Calculations on the gas-phase silylation TS for Zn(C<sub>2</sub>H<sub>5</sub>)<sub>2</sub> + SiH<sub>2</sub>Cl<sub>2</sub> → Zn(SiHCl<sub>2</sub>)(C<sub>2</sub>H<sub>5</sub>) + C<sub>2</sub>H<sub>6</sub> (singlet path) with ωB97X-D3(BJ) yield a d(H–C) of the forming bond of 1.44 Å and a forming-bond H-C Mayer BO of 0.32.

Calculations on the transition state of the gas-phase reaction Al(CH3)3 + Si(OH)2(OSiH3)2 → Al(OSi(OH)(OSiH3)2)(CH3)2 + CH4 (singlet path; second reactant: a molecular model of a geminal silanol; surface modeled: silica) with ωB97X-D3(BJ) yield a d(H–C) of the forming bond of 1.55 Å and a forming-bond H-C Mayer BO of 0.35.

With ωB97X-D3(BJ), we obtain for the gas-phase reaction Al(CH3)3 + Si(OOH)(OSiH3)3 → Al(OOSi(OSiH3)3)(CH3)2 + CH4 (second reactant: a molecular model of a hydroperoxide; surface modeled: silica) a new H–C bond length in the second product of 1.10 Å and a H–C Mayer bond order in the second product (new bond) of 1.00.

Calculations on the product complex of the gas-phase reaction Hf(N(CH3)2)3Cp + Si(OH)(NH2)3 → Hf(OSi(NH2)3)(N(CH3)2)3 + CpH (singlet; second reactant: a molecular model of a silanol on nitride; surface modeled: silicon nitride) with ωB97X-D3(BJ) yield a distance between the H and C atoms that become bonded in the reaction of 1.11 Å and a MBO of the H–C bond that forms in the reaction of 0.90.

Calculations on the product complex of the gas-phase reaction HfCp2Cl2 + HOSiH2OSiH2OH → Hf(OSiH2OSiH2OH)CpCl2 + CpH (singlet; second reactant: a molecular model of a pair of neighbouring silanols; surface modeled: silica) with ωB97X-D3(BJ) yield a distance between the H and C atoms that become bonded in the reaction of 1.10 Å and a MBO of the H–C bond that forms in the reaction of 0.91.

Calculations on the transition state of the gas-phase protolysis MoH2Cp2 + HCOOH → MoH2(HCOO)Cp + CpH (singlet path) with ωB97X-D3(BJ) yield a d(H–C) of the forming bond of 1.13 Å and a forming-bond H-C Mayer BO of 0.86.

Calculations on the proton-transfer transition state of the gas-phase ligand exchange Rh(CH2CHCH2)3 + (CH3)2NNH2 → Rh(CH3N(CH3)NH)(CH2CHCH2)2 + CH3CHCH2 (on the singlet potential energy surface) with ωB97X-D3(BJ) yield a d(H–C) of the forming bond of 1.32 Å and a forming-bond H-C Mayer BO of 0.64.

Calculations on the transition state of the gas-phase reaction CoCp(CO)2 + C6H5OH → Co(OC6H5)(CO)2 + CpH (singlet path; second reactant: a molecular model of a phenolic hydroxyl; surface modeled: an oxidised carbon mask, or a resist) with ωB97X-D3(BJ) yield a d(H–C) of the forming bond of 1.29 Å and a forming-bond H-C Mayer BO of 0.58.

Calculations on the transition state of the gas-phase reaction Ru(C2H5)Cp(CO)2 + SiH(OSiH3)3 → Ru(Si(OSiH3)3)Cp(CO)2 + C2H6 (singlet path; second reactant: a molecular model of a hydride; surface modeled: silica) with ωB97X-D3(BJ) yield a d(H–C) of the forming bond of 1.55 Å and a forming-bond H-C Mayer BO of 0.28.

With ωB97X-D3(BJ), we obtain for the reactant complex of the gas-phase protolysis Ru(dmpd)2 + HCOOH → Ru(HCOO)(dmpd) + Hdmpd (singlet; Hdmpd: 2,4-dimethyl-1,3-pentadiene, dmpd: 2,4-dimethylpentadienyl) a distance between the H and C atoms that become bonded in the reaction of 2.28 Å and a MBO of the H–C bond that forms in the reaction of 0.05.

Calculations on the activated complex in the gas-phase protolytic reaction between B(CH<sub>3</sub>)<sub>3</sub> and HCOOH that yields B(CH<sub>3</sub>)<sub>2</sub>(OCHO) and CH<sub>4</sub> (singlet path) with ωB97X-D3(BJ) yield a d(H–C) of the forming bond of 1.36 Å and a forming-bond H-C Mayer BO of 0.44.

With ωB97X-D3(BJ), we obtain for the reactant complex of the gas-phase reaction Hf(CH3O)(MeCp)2(CH3) + C6H5OH → Hf(OC6H5)(CH3O)(MeCp)2 + CH4 (singlet; second reactant: a molecular model of a phenolic hydroxyl; surface modeled: an oxidised carbon mask, or a resist) a distance between the H and C atoms that become bonded in the reaction of 4.01 Å and a MBO of the H–C bond that forms in the reaction of 0.00.

Calculations on the post-reaction complex for the gas-phase silyl transfer Rh(CH<sub>2</sub>CHCH<sub>2</sub>)<sub>3</sub> + SiH<sub>4</sub> → Rh(CH<sub>2</sub>CHCH<sub>2</sub>)<sub>2</sub>(SiH<sub>3</sub>) + CH<sub>3</sub>CHCH<sub>2</sub> (singlet) with ωB97X-D3(BJ) yield a distance between the H and C atoms that become bonded in the reaction of 1.10 Å and a MBO of the H–C bond that forms in the reaction of 0.96.

Calculations on an intermediate of the gas-phase silylation RhCp(CO)2 + SiH4 → Rh(SiH3)(CO)2 + CpH (singlet, whose only reacting bonds are the old Rh-C and the new Rh-Si) with ωB97X-D3(BJ) yield a distance between the H and C atoms that become bonded in the reaction of 2.58 Å and a MBO of the H–C bond that forms in the reaction of 0.00.

Calculations on the gas-phase reaction CH3CH2SH + Si(CH3)(OSiH3)3 → CH4 + Si(OSiH3)3(SCH2CH3) (second reactant: a molecular model of a methyl; surface modeled: a low-k organosilicate) with ωB97X-D3(BJ) yield a new H–C bond length in the first product of 1.10 Å, a first-product Mayer bond order for the newly created H–C bond of 1.00, a new Si–S bond length in the second product of 2.11 Å, a Si–S Mayer bond order in the second product (new bond) of 1.16 and a partial atomic charge (Hirshfeld) of the reaction-center Si in product 2 of 0.52 e.

With ωB97X-D3(BJ), we obtain for the product-complex minimum on the gas-phase potential energy surface for the protolysis Rh(CH<sub>2</sub>CHCH<sub>2</sub>)<sub>3</sub> + HCOOH → Rh(CH<sub>2</sub>CHCH<sub>2</sub>)<sub>2</sub>(HCOO) + CH<sub>3</sub>CHCH<sub>2</sub> (singlet) a distance between the H and C atoms that become bonded in the reaction of 1.10 Å and a MBO of the H–C bond that forms in the reaction of 0.96.

With ωB97X-D3(BJ), we obtain for the reactant complex of the gas-phase protolysis ScCp3 + HCOOH → Sc(HCOO)Cp2 + CpH (singlet) a distance between the H and C atoms that become bonded in the reaction of 1.86 Å and a MBO of the H–C bond that forms in the reaction of 0.17.

With ωB97X-D3(BJ), we obtain for the reactant complex of the gas-phase protolysis Ga(CH3)3 + HCOOH → Ga(HCOO)(CH3)2 + CH4 (singlet) a distance between the H and C atoms that become bonded in the reaction of 2.05 Å and a MBO of the H–C bond that forms in the reaction of 0.10.

Calculations on the gas-phase silylation TS for Al(C<sub>2</sub>H<sub>5</sub>)<sub>3</sub> + SiH<sub>4</sub> → Al(C<sub>2</sub>H<sub>5</sub>)<sub>2</sub>(SiH<sub>3</sub>) + C<sub>2</sub>H<sub>6</sub> (singlet path) with ωB97X-D3(BJ) yield a d(H–C) of the forming bond of 1.52 Å and a forming-bond H-C Mayer BO of 0.28.

With ωB97X-D3(BJ), we obtain for the product complex of the gas-phase silylation RhCp(CO)2 + SiH4 → Rh(SiH3)(CO)2 + CpH (singlet) a distance between the H and C atoms that become bonded in the reaction of 1.10 Å and a MBO of the H–C bond that forms in the reaction of 0.96.

With ωB97X-D3(BJ), we obtain for the gas-phase reaction HfCpCl3 + SiH(OSiH3)3 → Hf(Si(OSiH3)3)Cl3 + CpH (second reactant: a molecular model of a hydride; surface modeled: silica) a new H–C bond length in the second product of 1.11 Å and a H–C Mayer bond order in the second product (new bond) of 0.92.

With ωB97X-D3(BJ), we obtain for the transition state of the gas-phase reaction Al(CH3CH(CH3)O)(CH3)2 + Si(OH)(CH3)(OSiH3)2 → Al(OSi(CH3)(OSiH3)2)(CH3CH(CH3)O)(CH3) + CH4 (singlet path; second reactant: a molecular model of a silanol beside a methyl; surface modeled: a low-k organosilicate) a d(H–C) of the forming bond of 1.52 Å and a forming-bond H-C Mayer BO of 0.36.

With ωB97X-D3(BJ), we obtain for the transition state of the gas-phase silylation Rh(EtCp)(chd) + SiH4 → Rh(SiH3)(chd) + EtCpH (singlet path, step 1 of 2; EtCpH: 1-ethylcyclopentadiene, chd: 1,3-cyclohexadiene) a distance between the H and C atoms that become bonded in the reaction of 2.70 Å and a MBO of the H–C bond that forms in the reaction of 0.00.

With ωB97X-D3(BJ), we obtain for the gas-phase silylation TS for Ga(CH<sub>3</sub>)<sub>3</sub> + SiH<sub>2</sub>Cl<sub>2</sub> → Ga(SiHCl<sub>2</sub>)(CH<sub>3</sub>)<sub>2</sub> + CH<sub>4</sub> (singlet path) a d(H–C) of the forming bond of 1.54 Å and a forming-bond H-C Mayer BO of 0.32.

With ωB97X-D3(BJ), we obtain for the transition state of the gas-phase protolysis Ni(CH2CHCH2)Cp + HI → Ni(CH2CHCH2)I + CpH (singlet path) a d(H–C) of the forming bond of 1.38 Å and a forming-bond H-C Mayer BO of 0.44.

Calculations on the reactant complex of the gas-phase reaction HfCpCl3 + Si(OOH)(OSiH3)3 → Hf(OOSi(OSiH3)3)Cl3 + CpH (singlet; second reactant: a molecular model of a hydroperoxide; surface modeled: silica) with ωB97X-D3(BJ) yield a distance between the H and C atoms that become bonded in the reaction of 3.17 Å and a MBO of the H–C bond that forms in the reaction of 0.00.

Calculations on the transition state of the gas-phase protolysis Rh(C2H4)2Cp + N2H4 → Rh(NH2NH)(C2H4)2 + CpH (singlet path) with ωB97X-D3(BJ) yield a d(H–C) of the forming bond of 1.24 Å and a forming-bond H-C Mayer BO of 0.65.

With ωB97X-D3(BJ), we obtain for the initial complex formed between Al(CH<sub>3</sub>)<sub>2</sub>Cl and N<sub>2</sub>H<sub>4</sub> in the gas phase before protolytic cleavage to Al(NH<sub>2</sub>NH)(CH<sub>3</sub>)Cl and CH<sub>4</sub> (singlet) a distance between the H and C atoms that become bonded in the reaction of 3.05 Å and a MBO of the H–C bond that forms in the reaction of 0.00.

With ωB97X-D3(BJ), we obtain for the activated complex in the gas-phase protolytic reaction between Ni(CH<sub>2</sub>CHCH<sub>2</sub>)<sub>2</sub> and HCOOH that yields Ni(CH<sub>2</sub>CHCH<sub>2</sub>)(HCOO) and CH<sub>3</sub>CHCH<sub>2</sub> (singlet path) a d(H–C) of the forming bond of 1.41 Å and a forming-bond H-C Mayer BO of 0.44.

With ωB97X-D3(BJ), we obtain for the transition state of the gas-phase reaction Ru(cyclo[CHCHCHCHN])(EtCp) + Si(OH)4 → Ru(cyclo[CHCHCHCHN])(OSi(OH)3) + EtCpH (singlet path; second reactant: a molecular model of a silanol, in a model with no Si-H; surface modeled: silica; EtCpH: 1-ethylcyclopentadiene) a d(H–C) of the forming bond of 1.32 Å and a forming-bond H-C Mayer BO of 0.57.

With ωB97X-D3(BJ), we obtain for MoO<sub>2</sub>I<sub>2</sub> + HCHO → Mo(HCOO)(OH)I<sub>2</sub> (addition, gas phase) a H–C distance in the product (broken bond) of 3.52 Å, a H-C Mayer BO (cleaved bond, product) of 0.00, a H–O internuclear separation for the product's new bond of 0.97 Å, a Mayer bond order between the newly bonded H and O atoms in the product of 0.93, a C–O internuclear separation for the product's new bond of 1.24 Å and a Mayer bond order between the newly bonded C and O atoms in the product of 1.52.

Calculations on the reactant complex of the gas-phase reaction HfCpCl3 + Si(NH2)(OSiH3)3 → Hf(NHSi(OSiH3)3)Cl3 + CpH (singlet; second reactant: a molecular model of an amino group on oxide; surface modeled: silicon oxynitride) with ωB97X-D3(BJ) yield a distance between the H and C atoms that become bonded in the reaction of 3.11 Å and a MBO of the H–C bond that forms in the reaction of 0.00.